Calculated properties

| Compound | Space group | Case | Method | Result |
|---|---|---|---|---|
| CuAgHgSnSe2Te2 | C2 | - | DFT (LDA) | DOS within ~0.2 eV of EF 0.112 states/eV per atom |
| Sc2N | P63mc | - | BEEF-vdW | DOS within ~0.2 eV of EF 0.781 states/eV per atom |
| barium calcium iridium germanide (BaCaIr₂Ge₆) | Amm2, No. 38 | at 12 GPa | DFT-PBEsol | DOS within ~0.2 eV of EF 0.341 states/eV per atom |
| lanthanum platinum germanide (LaPt₂Ge₂) | I4/mmm, No. 139 | on the lattice of LaFe2Ge2 | HSE12 | DOS within ~0.2 eV of EF 0.440 states/eV per atom |
| LaRuCuB2 | I-4m2 | - | r²SCAN+rVV10 | DOS within ~0.2 eV of EF 0.428 states/eV per atom |
| ruthenium nickel germanide (RuNi₂Ge₄) | R-3m, No. 166 | - | DFT (r2SCAN) | DOS within ~0.2 eV of EF 0.486 states/eV per atom |
| NbRu₂ intermetallic | I4/mmm, No. 139 | on the lattice of MoRu2 | hybrid DFT (HSE06) | DOS within ~0.2 eV of EF 0.581 states/eV per atom; average band velocity magnitude at EF 5.282 10⁵ m/s |
| scandium phosphide (ScP₂) | P6/mmm, No. 191 | - | DFT-PBEsol | DOS within ~0.2 eV of EF 0.479 states/eV per atom; average band velocity magnitude at EF 8.116 10⁵ m/s |
| HfMoS₃Te | P3m1, No. 156 | on the lattice of TiMoS3Te | r²SCAN+rVV10 | DOS within ~0.2 eV of EF 0.280 states/eV per atom |
| WMoSi₂C₄ | P3m1, No. 156 | - | OFR2 | DOS within ~0.2 eV of EF 0.390 states/eV per atom |
| MnCoNiTl intermetallic | F-43m, No. 216 | - | hybrid DFT (HSE06) | DOS within ~0.2 eV of EF 0.388 states/eV per atom; DOS spin polarization near EF -30.16 %; Hill shear modulus 45.82 GPa; VRH-averaged elastic modulus E 118.4 GPa; single-crystal elastic constant C11 126.7 GPa; single-crystal elastic constant C12 78.53 GPa |
| Ti₃NbCN₃ | Pmm2, No. 25 | on the lattice of Ti3VCN3 | LAK | DOS within ~0.2 eV of EF 0.345 states/eV per atom |